compound, space group, case, functional, remark, result
anatase TiO2 with 1 In for Ti and 1 interstitial Li in 8 formula units, -, "lowest arrangement found, stress-free, space group Cm, the ideal anatase cell's axes a ≤ b", LDA, not checked against measurements; includes local shifts around the defects, "mean polar displacement Δ_Ti along a 0.011 Å; average b-axis polar displacement of titanium atoms 0.000 Å; average polar shift of Ti in the c direction 0.009 Å; ionic polarisation (point-charge model, formal valences) 4.5 μC cm⁻²"
GaMe3 adsorbed on bare bixbyite In2O3(111), -, "coverage 0.56 per nm², intact", RPBE-D3//r2SCAN+rVV10, "not checked against measurements; at best metastable, as a reacted form is lower in r2SCAN+rVV10", E_ad (negative values indicate attraction to the surface) -0.98 eV
In-Zn-O in the amorphous phase (In:Zn at. ratio 1:1), -, "In atom (neighbours O at 2.15, 2.16, 2.19, 2.20, 2.24 and 2.54 Å; nearest metal Zn at 3.18 Å; 3.71 Å from the defect) at interstitial H (charge +1; as a hydroxyl; nearest metals In at 2.5 Å, In at 2.7 Å, In at 2.7 Å, Zn at 2.8 Å and Zn at 2.9 Å)", HSE06 ΔSCF on r2SCAN geometries, "not checked against measurements; a learned potential made the glass; includes a lasting rearrangement of the glass; without the cell's charged background, about 0.2 eV higher per unit of positive charge", In 3d core-level binding energy shift relative to the In average in the defect-free film -0.01 eV
O₂ molecule at an interstitial site in amorphous InGaZnO with an In:Ga:Zn ratio of 1:2:1, -, "E_F at CBM, vs. O₂(g), site bordering a void, molecular O₂ with S = 1 for q = 0, one O without metal bonds, the other with O–Zn bond length 2.46 Å", HISS, "a learned potential made the glass; not checked against measurements, and a related check on crystals missed; without dispersion; one site in one model", defect formation energy E^f[X^q] for q = 0 0.58 eV; defect formation energy E^f[X^q] for q = -1 -0.41 eV; defect formation energy E^f[X^q] for q = -2 -1.47 eV
AlRh, No. 221, "freestanding NW (wire axis ∥ [111], D = 0.44 nm), 6 atoms per unit cell, composition Al₃Rh₃, T = 300 K, transport along the wire axis", RPBE on rescaled r2SCAN geometries, "not checked against measurements; its moments gain little, and may vanish with more k-points", "Sharvin conductance 1.86 G₀; ballistic conductance per unit cross-sectional area 0.911 ×10¹⁵ S/m²; ballistic conductance per area normalized to the bulk value 2.14; bulk-normalized conductivity (CRTA, same τ as bulk) 1.08; ratio of majority-spin to total ballistic conductance 54 %"
Ta, No. 229, "freestanding 0.7-nm-thick (110)-oriented thin film, 3 atomic planes, ordered array of 6.5 O adatoms per nm² on the upper surface", PBEsol on rescaled r2SCAN geometries, not checked against measurements, "E_ads per O atom (vs. ½ O₂, negative = exothermic, ZPE excluded) -4.91 eV"
aqueous cleavage of the Ge-N bond of Ge(OH)3-NHGeH3 (a cluster model of germanium oxynitride) by HF with H3O⁺, -, "associative mechanism, 3 additional explicit waters, preformed etchant complex at 1 mol/L", PBE0-D3(BJ)/SMD//B3LYP-D4, this method missed its lab check, "G(reactant complex) − G(separated reactants) at 25 °C -26.1 kJ mol⁻¹; G(TS1) − G(separated reactants) for Ge–F bond formation with H transfer at 25 °C -11.8 kJ mol⁻¹; free energy ΔG of the reaction intermediate referenced to infinitely separated reactants (adduct, 25 °C) -47.3 kJ mol⁻¹; Gibbs free energy of TS2 (Ge–N bond cleavage) relative to the separated reactants at 25 °C 7.4 kJ mol⁻¹; G_rel of the product complex (25 °C, reference: infinitely separated reactants) -64.9 kJ mol⁻¹"
gaseous PFBr2, -, name: dibromofluorophosphine, ωB97M-V//ωB97X-D3(BJ), not checked against measurements, IP_ad 9.80 eV; electron affinity E(optimized neutral) − E(optimized anion) 1.43 eV; vertical electron detachment energy of the anion 3.75 eV
TaNiP, Pnma, "r2SCAN structure, axes b < a < c", r2SCAN, -, areal ballistic conductance for transport normal to the (001) plane 0.179 ×10¹⁵ S/m²; areal ballistic conductance for transport normal to the (100) plane 0.169 ×10¹⁵ S/m²; areal ballistic conductance for transport normal to the (010) plane 0.172 ×10¹⁵ S/m²; areal ballistic conductance for transport normal to the (110) plane 0.175 ×10¹⁵ S/m²; areal ballistic conductance for transport normal to the (101) plane 0.180 ×10¹⁵ S/m²; areal ballistic conductance for transport normal to the (011) plane 0.174 ×10¹⁵ S/m²
clean m-HfO₂(001), -, "surface O atom (bonded to 4 Hf; 2.8 Å below the adsorbate-free surface's top heavy atom) beside reacted acetic acid (split into C2H3O (on Hf and O) and OH (on Hf)), surface coverage 0.95 nm⁻²", r2SCAN on r2SCAN+rVV10 geometries, "the surface is metastable, as it has a lower form; other products may be lower", "Q_Bader of O (ground state) -1.35 e; final-state Bader charge of O, including the core-hole charge -0.82 e"
clean (111)-oriented platinum surface, -, "one impact of a neutral 6.8 eV Xe atom, 30° off-normal incidence, aimed along a line 0.83 Å from one top-layer Pt atom and 1.94 Å from another, substrate temperature 0 K, depths relative to the highest substrate atom, negative above it", r2SCAN molecular dynamics, "one trajectory, not a mean", E_kin of the slab at 348.4 fs 2.17 eV; E_kin of the slab at 390.4 fs 1.98 eV
oxygen vacancy with incorporated hydrogen near the interface between amorphous Al₂O₃ and the amorphous InGaZn₄O₇ beneath it, -, "in the amorphous Al₂O₃, 1.9 Å away from interface 1", HISS, one site in one model; a lower structure may be missing; the passivant doesn't stay bonded at the defect; not checked against measurements, "passivation reaction energy at the midgap Fermi level of amorphous InGaZn₄O₇, chemical potential set by H₂ molecules (negative if exothermic) -1.55 eV"
Zn-W co-doped wurtzite AlN with 6.25% Zn and 2.08% W on the cation sites, -, "no applied stress, one SQS realization with cell contents Al₄₄Zn₃WN₄₈", r2SCAN, -, static dielectric tensor component ε_11 = ε_22 at constant strain (3 ∥ c) 8.27; static k value along c at fixed strain 10.12
the gas-phase reaction [MoOF4]2 → 2 MoOF4, -, -, CCSD(T)//PBE0-D3(BJ), not checked against measurements, ΔH_298K of dissociation 69.2 kJ mol⁻¹
4H-SiC, -, "antisite C on the Si sublattice paired with a vacant Si site, 4H polytype, charge -3, spin 1/2, on the hexagonal site of Si and the quasi-cubic site of Si, about Cs symmetry, nucleus: C with 3 Si at 1.77 to 1.78 Å, 3.42 Å from the atom with the most spin, mean of 2 alike", DD-PBE0 on HSE06 geometries, -, carbon-13 contact hyperfine coupling 9.15 MHz; ¹³C anisotropic hyperfine parameter b (A∥ = a + 2b) 3.42 MHz; local spin population from Voronoi analysis 0.035 electrons
polar Pca2₁ Hf₀.₅Zr₀.₅O₂ containing Ba on 3.12% of cation sites together with compensating O-site vacancies on 1.56% of O sites, -, "(111) film, -3% biaxial strain, one Zr₁₆Hf₁₅BaO₆₃ SQS", r2SCAN+rVV10, -, mass density ρ 8.407 g/cc; effective frequency of the polar phonons 317 cm⁻¹